First-principles data

LAK on r2SCAN geometries gives an O atom (bonded to 2 In and 2 Ga; 3.32 Å from the defect) at an O vacancy (charge +2; the missing O was bonded to 2 In and 1 Ga; nearest metals Ga at 2.6 Å, In at 2.6 Å, In at 2.8 Å, In at 3.2 Å and In at 3.4 Å) in non-crystalline In-Ga oxide of metal composition In:Ga = 2:1 (remark: such values missed their lab check; a learned potential made the glass; includes a lasting rearrangement of the glass) a ¹⁷O quadrupole coupling constant (C_Q) of -2.12 MHz.
HSE06 on r2SCAN geometries predicts that an O atom (bonded to 2 In and 2 Zn; to 3 In and 1 Zn without the defect; 3.22 Å from the defect) at interstitial H (charge -1; as a hydroxyl; nearest metals Zn at 2.5 Å, In at 2.6 Å, In at 2.6 Å, Zn at 2.7 Å and In at 2.9 Å) in non-crystalline In-Zn oxide of metal composition In:Zn = 2:1 (remark: such values missed their lab check; a learned potential made the glass; it may ionize in a larger cell; metals trap two of the electrons, and in HSE06 such forms are almost never as stable as charge +1; includes a lasting rearrangement of the glass) has a ¹⁷O quadrupole coupling constant (C_Q) of 2.76 MHz.
r2SCAN with semicore states predicts that an O atom (bonded to 2 Ga and 2 Zn at 1.85 to 2.36 Å) in non-crystalline Ga-Zn oxide of metal composition Ga:Zn = 1:1 (defect-free, quenched sample 4) (remark: such values missed their lab check; a learned potential made the glass) has a ¹⁷O quadrupole coupling constant (C_Q) of 3.65 MHz.
HSE06 on r2SCAN geometries predicts that an O atom (bonded to 1 In and 3 Zn; 3.41 Å from the defect) at an O vacancy (charge 0; the missing O was bonded to 1 In, 1 Ga and 1 Zn; nearest metals Ga at 1.6 Å, Zn at 1.8 Å, In at 2.5 Å, Zn at 3.2 Å and Ga at 3.3 Å) in amorphous In-Ga-Zn oxide (In:Ga:Zn = 1:2:1) (remark: such values missed their lab check; a learned potential made the glass) has a ¹⁷O quadrupole coupling constant (C_Q) of 3.24 MHz.
r2SCAN gives an O atom (neighbours Ga at 1.87 Å (which has 5 O), In at 2.06 Å (5 O), In at 2.13 Å (6 O); 2.66 Å from the defect) at an O vacancy holding one H (charge -1; as H on metal; the missing O was bonded to 2 Ga and 1 Zn; nearest metals Zn at 1.6 Å, Ga at 1.7 Å, Ga at 1.9 Å, Ga at 3.2 Å and Ga at 3.2 Å) in amorphous In-Ga-Zn oxide (In:Ga:Zn = 1:4:1) (remark: such values missed their lab check; a learned potential made the glass; metals trap two of the electrons, and in HSE06 such forms are almost never as stable as charge +1) a ¹⁷O quadrupole coupling constant (C_Q) of 4.72 MHz and an EFG asymmetry parameter η of 0.50.
r2SCAN with semicore states gives an O atom (bonded to 2 In and 2 Zn at 1.97 to 2.23 Å) in amorphous In-Zn oxide (In:Zn = 1:2) (defect-free, quenched sample 6) (remark: such values missed their lab check; a learned potential made the glass) a ¹⁷O quadrupole coupling constant (C_Q) of 2.00 MHz.
HSE06 on r2SCAN geometries gives an O atom (bonded to 3 In; 3.35 Å from the defect) at interstitial H (charge -1; as H on metal; nearest metals In at 1.9 Å, In at 2.0 Å, Zn at 2.5 Å, In at 3.0 Å and In at 3.6 Å) in In-Ga-Zn oxide (amorphous, 10:1:1 metal atomic ratio) (remark: such values missed their lab check; a learned potential made the glass; usually not the lowest form at this charge) a ¹⁷O quadrupole coupling constant (C_Q) of 5.35 MHz.
r2SCAN predicts that an O atom (bonded to 2 In, 1 Ga and 1 Zn; 2.89 Å from the defect) at interstitial H (charge +1; as a hydroxyl; nearest metals In at 2.5 Å, In at 2.6 Å, Ga at 2.9 Å, In at 3.2 Å and In at 3.5 Å) in a-InGaZnO4 at a low density of 5.53 g/cm³ (remark: such values missed their lab check; a learned potential made the glass) has a ¹⁷O quadrupole coupling constant (C_Q) of 0.92 MHz and an EFG asymmetry parameter η of 0.60.
LAK on r2SCAN geometries gives an O atom (bonded to 2 Ga and 2 Zn; 2.66 Å from the defect) at an O vacancy (charge +2; the missing O was bonded to 2 Ga and 2 Zn; nearest metals Ga at 2.1 Å, Ga at 2.3 Å, Zn at 2.4 Å, Zn at 2.7 Å and Ga at 3.6 Å) in non-crystalline Ga-Zn oxide of metal composition Ga:Zn = 2:1 (remark: such values missed their lab check; a learned potential made the glass) a ¹⁷O quadrupole coupling constant (C_Q) of -3.78 MHz.
HSE06 on r2SCAN geometries gives an O atom (bonded to 3 In and 1 Ga; 3.51 Å from the defect) at interstitial H (charge -1; as a hydroxyl; nearest metals Ga at 2.3 Å, In at 2.6 Å, In at 2.8 Å, Ga at 3.0 Å and In at 3.3 Å) in non-crystalline In-Ga oxide of metal composition In:Ga = 3:1 (remark: such values missed their lab check; a learned potential made the glass; the structure isn't a minimum in HSE06; it may ionize in a larger cell; metals trap two of the electrons, and in HSE06 such forms are almost never as stable as charge +1; includes a lasting rearrangement of the glass) a ¹⁷O quadrupole coupling constant (C_Q) of -3.30 MHz.
LAK on r2SCAN geometries predicts that an O atom (bonded to 4 In; 3.90 Å from the defect) at interstitial H (charge -1; as a hydroxyl; nearest metals In at 2.7 Å, In at 2.7 Å, In at 2.9 Å, In at 3.3 Å and In at 3.3 Å) in non-crystalline In-Zn oxide of metal composition In:Zn = 5:1 (remark: such values missed their lab check; a learned potential made the glass; metals trap two of the electrons, and in HSE06 such forms are almost never as stable as charge +1; includes a lasting rearrangement of the glass) has a ¹⁷O quadrupole coupling constant (C_Q) of 1.86 MHz.
HSE06 on r2SCAN geometries gives an O atom (bonded to 2 Ga and 1 Zn; 3.94 Å from the defect) at an O vacancy (charge +2; the missing O was bonded to 1 Ga and 3 Zn; nearest metals Zn at 2.3 Å, Zn at 2.8 Å, Zn at 3.3 Å, Zn at 3.3 Å and Zn at 3.6 Å) in non-crystalline Ga-Zn oxide of metal composition Ga:Zn = 1:2 (remark: such values missed their lab check; a learned potential made the glass; includes a lasting rearrangement of the glass) a ¹⁷O quadrupole coupling constant (C_Q) of 4.81 MHz.